DFT results

Q: What does MS0 give for tetragonal ordered Sc0.5Al0.5N (P-4m2) (external pressure of 6 GPa)?
A: The volume is 12.1 Å³ per atom.

Task: estimate the DFT (LDA) result for MnFeIrSn (Pmmm) (remark: doubtful).
Answer: volume 13.8 Å³ per atom

Task: estimate the DFT-HSE06 result for orthorhombic CdZnAu2La (F222).
Answer: volume 22.5 Å³ per atom

Task: estimate the DFT-HSE06 result for W3Fe5 (P4/mmm) (at 4.5 GPa).
Answer: volume 13.2 Å³ per atom

Task: estimate the HISS result for orthorhombic Al3PtWTi (Amm2) ([010] axis strained uniaxially by -1%).
Answer: volume 14.8 Å³ per atom

Task: estimate the MS-PBEl result for HfVSi2C4 (P3m1).
Answer: volume 12.0 Å³ per atom

Q: What does DFT-HSE06 give for monoclinic Cu2MgGeTe3Se (Cm)?
A: The volume is 27.0 Å³ per atom.

Q: What does r2SCAN+SOC give for tetragonal ZnHfZr (I4mm)?
A: The volume is 19.9 Å³ per atom.